| crystal | space group | case | theory | remark | binding energy to the step (from its best terrace site to its best step site, positive if it gathers at steps) [eV] | change in the step energy per length (on moving the S from the terrace to the step) [meV/Å] | log10 of the ratio of its best step site's occupancy to its best terrace site's (dilute Boltzmann estimate at 25 °C) | log10 of the ratio of its best step site's occupancy to its best terrace site's (dilute Boltzmann estimate at 200 °C) | log10 of the ratio of its best step site's occupancy to its best terrace site's (dilute Boltzmann estimate at 400 °C) |
|---|---|---|---|---|---|---|---|---|---|
| molybdenum | Im-3m, #229 | atomic S adsorbate on the (110)-oriented surface, (5 4 -1) vicinal without reconstruction, 11.5 Å wide terraces separated by steps running along [1-11], S–S spacing 8.1 Å parallel to the steps | r2SCAN+rVV10 on rescaled PBEsol geometries | this method missed its lab check | -0.14 | 17 | -2.3 | -1.4 | -1.0 |